[RPBE//rev-vdW-DF2] the reaction CH3CH(CH3)OH* → CH3C(CH3)OH* + H* on Ru(0001) precovered with 1.9 (MeCp) per nm², 1.59 nm² cell (remark: the clean surface's cell may differ in width): transition-state energy relative to that on the clean surface, both referenced to the gas phase = 0.37 eV
[optB88-vdW//rev-vdW-DF2] reaction Ir(EtCp)(chd)* → Ir(EtCp)* + chd* on Ir(211) precovered with 5.5 H per nm², 1.82 nm² cell, chd: 1,3-cyclohexadiene (remark: the same calculation in rev-vdW-DF2 missed its lab check on clean surfaces' barriers; DFT didn't follow the whole path; the saddle is mainly another motion than the bond's breaking; the clean surface's value is doubtful): transition-state energy relative to that on the clean surface, both referenced to the gas phase = 2.17 eV